Crystal  Case  Theory  Remark  Result
centrosymmetric orthorhombic (Pbcn) HfO2 with Ni dopants on 6.25% of the metal sites and dopant-compensating vacancies on 3.12% of the O sites  stress-free, one quasi-random Hf30Ni2O62 cell  r2SCAN+rVV10  -  volume per cation 35.82 Å3; N↑ − N↓ spin moment per cell, starting from parallel spins 4 μ_B
rocksalt-structured GaN with substitutional Dy at a cation fraction of 25%  stress-free, one quasi-random Ga36Dy12N48 cell  r2SCAN+rVV10  -  volume per cation 22.62 Å3
tetragonal (P42/nmc) ZrO2 with La on 12.5% of the cation sites and compensating vacancies on 3.12% of the O sites  clamped to the polar phase's (001) plane at 0% biaxial strain, in its own lowest orientation, one quasi-random Zr28La4O62 cell  r2SCAN+rVV10  the tetragonal cell is distorted, and is tetragonal only on average  volume per cation 34.89 Å3; half the trace of the in-plane stress tensor (tensile positive) 0.8 GPa
wurtzite Ga0.75Sc0.25N:O with 12.5% anion-site substitution and 4.17% of cation sites vacant for charge compensation  stress-free, one quasi-random Ga34Sc12N42O6 cell  r2SCAN+rVV10  -  volume per cation 24.06 Å3; c-to-a ratio 1.573; mean wurtzite u value 0.3910
Sc- and Ta-codoped o-Hf0.5Zr0.5O2 (Pca2₁), Sc at 3.12% and Ta at 3.12% of the cation sublattice  stress-free, one quasi-random Hf15Zr15ScTaO64 cell, lowest unconstrained path found for polarization reversal in 32 formula units  r2SCAN+rVV10  -  transition-state volume per cation 33.12 Å3; calculated bandgap (at the transition state) 4.32 eV
Ge- and Ti-codoped o-Hf0.5Zr0.5O2 (Pca2₁), Ge at 6.25% and Ti at 6.25% of the cation sublattice  stress-free, one quasi-random Hf14Zr14Ge2Ti2O64 cell  r2SCAN+rVV10  -  volume per cation 33.17 Å3; mean polar off-site displacement of the anion sublattice from fluorite 0.227 Å
wz-AlN with In on 8.33% of all cation sites, ordered into alternate cation layers along c  stress-free, Al44In4N48 cell  r2SCAN+rVV10  -  volume per cation 21.48 Å3; c-to-a ratio 1.606; mean wurtzite u value 0.3810
polar Pca2₁ phase of HfO2 with 3.12 cat.% Sn  stress-free, one quasi-random Hf31SnO64 cell, uniform polarization reversal with the polar and spacer layers swapping roles  r2SCAN+rVV10  -  transition-state volume per cation 35.13 Å3; calculated bandgap (at the transition state) 5.04 eV
polar orthorhombic (Pca21) Hf0.5Zr0.5O2 with La on 6.25% of the cation sites and compensating vacancies on 1.56% of the O sites  (111) film at -3% biaxial strain, one quasi-random Hf15Zr15La2O63 cell, uniform polarization reversal with the polar and spacer layers swapping roles  r2SCAN+rVV10  -  transition-state volume per cation 33.51 Å3; calculated bandgap (at the transition state) 3.98 eV
La- and Nb-codoped o-ZrO2 (Pca2₁), La at 3.12% and Nb at 3.12% of the cation sublattice  stress-free, one quasi-random Zr30LaNbO64 cell, uniform polarization reversal with the polar and spacer layers swapping roles  r2SCAN+rVV10  the band's highest image may be no saddle; another path to the same state is lower  transition-state volume per cation 36.72 Å3; calculated bandgap (at the transition state) 4.08 eV
wurtzite AlN with Cr on 16.7% of the cation sites  stress-free, one quasi-random Al40Cr8N48 cell, uniform polarization reversal through the layered hexagonal structure  r2SCAN+rVV10  an electronic state is unsure  transition-state volume per cation 20.07 Å3; lattice parameter ratio c/a of the transition-state structure 1.313; calculated bandgap (at the transition state) 0.52 eV
polar orthorhombic (Pca21) ZrO2 with Sc on 6.25% of the cation sites and F on 3.12% of the anion sites  stress-free, one quasi-random Zr30Sc2O62F2 cell, uniform polarization reversal with the polar and spacer layers swapping roles  r2SCAN+rVV10  the band's highest image may be no saddle; another path to the same state is lower  transition-state volume per cation 36.55 Å3; calculated bandgap (at the transition state) 5.03 eV
wurtzite-type AlN with zinc substituted on 25% and vanadium on 12.5% of the cation sites  stress-free, one quasi-random Al30Zn12V6N48 cell, lowest unconstrained path found for polarization reversal in 48 formula units  r2SCAN+rVV10  -  transition-state volume per cation 22.00 Å3; lattice parameter ratio c/a of the transition-state structure 1.605; calculated bandgap (at the transition state) 0.39 eV
wurtzite-type Al0.67Sc0.33N with calcium substituted on 4.17% and titanium on 4.17% of the cation sites  stress-free, one quasi-random Al28Sc16Ti2Ca2N48 cell  r2SCAN+rVV10  -  volume per cation 23.64 Å3; c-to-a ratio 1.515; mean wurtzite u value 0.3980
polar orthorhombic (Pca21) Hf0.5Zr0.5O2 with Al on 6.25% of the cation sites and compensating vacancies on 1.56% of the O sites  (111) film at -1% biaxial strain, one quasi-random Hf15Zr15Al2O63 cell, uniform polarization reversal with oxygen crossing the cation planes, through Pbcm  r2SCAN+rVV10  -  transition-state volume per cation 32.28 Å3; calculated bandgap (at the transition state) 3.75 eV
GaN, layered hexagonal, buckling suppressed by constraint, Sc dopant on 41.7% of cation sites  clamped to the wurtzite phase's (0001) plane at -3% biaxial strain, one quasi-random Ga28Sc20N48 cell  r2SCAN+rVV10  -  volume per cation 23.25 Å3; c-to-a ratio 1.589; half the trace of the in-plane stress tensor (tensile positive) -33.7 GPa
O-deficient orthorhombic Pca2_1 Hf0.75Zr0.25O2 with uncompensated vacancies on 4.69% of the O sites  stress-free, one quasi-random Hf24Zr8O61 cell  r2SCAN+rVV10  -  volume per cation 33.13 Å3; mean polar off-site displacement of the anion sublattice from fluorite 0.292 Å
polar orthorhombic (Pca21) HfO2 with Al on 6.25% of the cation sites and compensating vacancies on 1.56% of the O sites  (111) film at +2% biaxial strain, one quasi-random Hf30Al2O63 cell, uniform polarization reversal with the polar and spacer layers swapping roles  r2SCAN+rVV10  another path to the same state is lower  transition-state volume per cation 34.76 Å3; calculated bandgap (at the transition state) 4.20 eV
wurtzite Al0.75Sc0.25N with Si on 6.25% of the cation sites and compensating vacancies on 2.08% of the cation sites  (0001) film at -2% biaxial strain, one quasi-random Al32Sc12Si3N48 cell  r2SCAN+rVV10  -  volume per cation 21.82 Å3; c-to-a ratio 1.615; mean wurtzite u value 0.3847; half the trace of the in-plane stress tensor (tensile positive) -7.6 GPa
AlN, layered hexagonal, buckling suppressed by constraint, B dopant on 4.17% of cation sites  clamped to the wurtzite phase's (0001) plane at -3% biaxial strain, one quasi-random Al46B2N48 cell  r2SCAN+rVV10  -  volume per cation 18.53 Å3; c-to-a ratio 1.601; half the trace of the in-plane stress tensor (tensile positive) -52.1 GPa
polar orthorhombic (Pca21) Hf0.5Zr0.5O2 with La on 3.12% of the cation sites and F on 1.56% of the anion sites  stress-free, one quasi-random Zr16Hf15LaO63F cell  r2SCAN+rVV10  -  volume per cation 33.92 Å3; mean polar off-site displacement of the anion sublattice from fluorite 0.284 Å
polar Pca2₁ phase of HfO2 with 6.25 cat.% Ce  (111) film at 0% biaxial strain, one quasi-random Hf30Ce2O64 cell, uniform polarization reversal with oxygen crossing the cation planes, through Pbcm  r2SCAN+rVV10  -  transition-state volume per cation 33.02 Å3; calculated bandgap (at the transition state) 2.37 eV
wurtzite Al0.75Sc0.25N doped with 8.33% La on the cation sites  (0001) film at -2% biaxial strain, one quasi-random Al32Sc12La4N48 cell, lowest unconstrained path found for polarization reversal in 48 formula units  r2SCAN+rVV10  -  transition-state volume per cation 23.72 Å3; lattice parameter ratio c/a of the transition-state structure 1.632; calculated bandgap (at the transition state) 2.91 eV
zinc blende ZnO with uncompensated vacancies on 2.08% of the O sites  stress-free, Zn48O47 cell  r2SCAN+rVV10  -  volume per cation 23.15 Å3
polar orthorhombic (Pca21) ZrO2 with Al on 6.25% of the cation sites and compensating vacancies on 1.56% of the O sites  (001) film at -2% biaxial strain, one quasi-random Zr30Al2O63 cell  r2SCAN+rVV10  -  volume per cation 32.66 Å3; mean polar off-site displacement of the anion sublattice from fluorite 0.246 Å; half the trace of the in-plane stress tensor (tensile positive) -8.8 GPa
cubic zinc-blende Al0.75Sc0.25N with 16.7% of the cations substituted by La  stress-free, one quasi-random Al28Sc12La8N48 cell  r2SCAN+rVV10  -  volume per cation 25.43 Å3
Ce-doped o-ZrO2 (Pca2₁) at 6.25% of the cation sites, with the dopants layered in successive adjacent cation planes perpendicular to b  stress-free, Zr30Ce2O64 cell  r2SCAN+rVV10  -  volume per cation 34.36 Å3; mean polar off-site displacement of the anion sublattice from fluorite 0.281 Å
wurtzite Zn0.67Mg0.33O with Be on 16.7% of the cation sites  stress-free, one quasi-random Zn24Mg16Be8O48 cell  r2SCAN+rVV10  -  volume per cation 21.50 Å3; c-to-a ratio 1.590; mean wurtzite u value 0.3838
orthorhombic antipolar Hf0.5Zr0.5O2 (space group No. 61, Pbca) containing gadolinium on 6.25% and tantalum on 6.25% of its cation sites  stress-free, one quasi-random Hf14Zr14Gd2Ta2O64 cell  r2SCAN+rVV10  -  volume per cation 33.52 Å3
Al-doped, O-deficient Pca2_1 HfO2 with Al on 6.25% of cation sites and O vacancies on 1.56% (charge-compensating) plus 1.56% (uncompensated) of the O sites  stress-free, one quasi-random Hf30Al2O62 cell, lowest unconstrained path found for polarization reversal in 32 formula units  r2SCAN+rVV10  the saddle is unconfirmed  transition-state volume per cation 32.85 Å3; calculated bandgap (at the transition state) 1.79 eV
wurtzite Al0.67Sc0.33N doped with 8.33% Ga on the cation sites  (0001) film at -2% biaxial strain, one quasi-random Al28Sc16Ga4N48 cell, uniform polarization reversal through the layered hexagonal structure  r2SCAN+rVV10  -  transition-state volume per cation 20.57 Å3; lattice parameter ratio c/a of the transition-state structure 1.449; calculated bandgap (at the transition state) 1.97 eV
tetragonal (P42/nmc) Hf0.5Zr0.5O2  stress-free, one quasi-random Hf16Zr16O64 cell  r2SCAN+rVV10  -  volume per cation 33.27 Å3